DFT results

Task: estimate the r2SCAN+rVV10 result for the etch step (*N)2(*NH)Si(NH2) + HF(g) + HF(g) → (*N)(*NH)SiF(NH2) + *NH + HF(g) (HF breaking the Si-N back bond (to *N), with a second HF as the proton's relay) on β-Si<sub>3</sub>N<sub>4</sub>(0001) surface with 6.0 NH<sub>2</sub> and 6.0 NH groups per nm² (in-plane supercell area: 1.50 nm2) (remark: not checked against measurements; a better way to the gas may need less).
Answer: desorption energy of the gaseous product 0.35 eV

Q: What does HSE06-D3(BJ)//r2SCAN+rVV10 give for the etch step (*Si)2(*SiCl)Si• + Cl2(g) → (*Si)2(*SiCl)SiCl + Cl(g) (the dangling bond taking Cl from Cl2) on Cl-terminated Si(100)-(2×1) (one Cl per dimer atom) (lateral cell size: 1.18 nm²) (remark: not checked against measurements; a state is metallic, and so sensitive to the k-mesh; its electronic state is in doubt; the by-product is still bonded)?
A: The desorption energy of the gaseous product is 0.81 eV.

Q: What does rev-vdW-DF2//r2SCAN+rVV10 give for the reaction O-H* + Zr(NMe2)4 → O-Zr(NMe2)3* + HNMe2 (first ligand exchange) on hydroxylated monoclinic ZrO<sub>2</sub>(-111) with 2.3 terminal OH, 2.3 bridging OH and 2.3 H<sub>2</sub>O per nm² (1.33 nm² simulation cell) (remark: not checked against measurements; includes a rearrangement after desorption; other bonds change too)?
A: The desorption energy of the gaseous product is -0.17 eV.

Q: What does r2SCAN+rVV10 give for the etch step *AlBr2 + *Br → AlBr3(g) (the Al is an adatom, and takes Br from the terrace) on RuAl(110) bearing 1.0 Br per nm² on the terrace (in-plane supercell area: 1.00 nm2) (remark: not checked against measurements; r2SCAN+rVV10's magnetism here may be an artefact)?
A: The desorption energy of the gaseous product (from its lowest adsorbed form found) is 3.17 eV.

Q: What does HSE06-D3(BJ)//r2SCAN+rVV10 give for the ligand transfer F* + SiF3Cl → Cl* + SiF4, which hands Cl to a top Ga atom (originally bonded to 3 F and 2 O) on β-Ga<sub>2</sub>O<sub>3</sub>(010) slab with a fluorinated surface holding 11.6 F per nm² (in-plane supercell area: 1.37 nm2) (remark: not checked against measurements; includes a rearrangement after desorption; the ligand ends on another atom; the surface is metastable, as it has a lower form)?
A: The desorption energy of the gaseous product is -0.45 eV.

Q: What does RPBE//r2SCAN+rVV10 give for the etch step *TaF3 + *F → TaF4(g) (the Ta is an adatom, and takes F from the terrace) on Ta(110) with a terrace F coverage of 7.3 nm⁻² (in-plane supercell area: 1.23 nm2) (remark: not checked against measurements; the open-shell product is less sure)?
A: The desorption energy of the gaseous product is 1.40 eV and the desorption energy of the gaseous product (from its lowest adsorbed form found) is 2.01 eV.

Task: estimate the HSE06-D3(BJ)//r2SCAN+rVV10 result for the reaction O-H* + O-Y(MeCp)2* → (O)2Y(MeCp)* + MeCpH (later ligand exchange; following O-H* + Y(MeCp)3 → O-Y(MeCp)2* + MeCpH; the grafted Y is bonded to one O and one OH of the surface) on hydroxylated bixbyite Y<sub>2</sub>O<sub>3</sub>(111) with 3.1 bridging OH nm⁻² (computational cell spanning 1.94 nm^2) (remark: not checked against measurements).
Answer: desorption energy of the gaseous product 0.18 eV

Q: What does RPBE//r2SCAN+rVV10 give for the reaction Ga(CH3)3(g) + NH2* → NH(Ga(CH3)2)* + CH4(g) (exchange with a surface group; the two bonds swap partners) at a surface Al atom on otherwise clean AlN(10-10) surface (N-H at a neighbouring site, 1.23 nm² periodic surface cell) (remark: not checked against measurements; includes a rearrangement after desorption; other bonds change too; the reference surface relaxed to a lower form; the surface rearranged as it relaxed)?
A: The desorption energy of the gaseous product is -1.04 eV.